Calculated properties

[r2SCAN shifted to the HSE06 gap] AgBaSF (space group #129): long-wavelength refractive index = 2.19, electronic part of the relative permittivity (εel) = 4.79, refractive index n (λ = 589 nm) = 2.31, Δn(λ → ∞) = 0.035, optical birefringence at 589 nm = 0.061, E_onset (direct absorption, α = 1/μm) = 2.56 eV
[r2SCAN shifted to the HSE06 gap] Cu2NaPSe4 (space group #121): long-wavelength refractive index = 2.71, electronic part of the relative permittivity (εel) = 7.36, refractive index n (λ = 589 nm) = 3.17, Δn(λ → ∞) = 0.018, optical birefringence at 589 nm = 0.071, E_onset (direct absorption, α = 1/μm) = 2.22 eV
[r2SCAN shifted to the HSE06 gap] Sr2ScPuO6 (space group P21/c): long-wavelength refractive index = 2.03, electronic part of the relative permittivity (εel) = 4.13, refractive index n (λ = 589 nm) = 2.09, Δn(λ → ∞) = 0.018, optical birefringence at 589 nm = 0.021, Abbe number Vd = 24
[r2SCAN+U shifted to the HSE06 gap] Sr2CrSnO6 (space group P4/mmm): long-wavelength refractive index = 2.11, electronic part of the relative permittivity (εel) = 4.47, refractive index n (λ = 589 nm) = 2.22, Δn(λ → ∞) = 0.079, optical birefringence at 589 nm = 0.107, E_onset (direct absorption, α = 1/μm) = 2.56 eV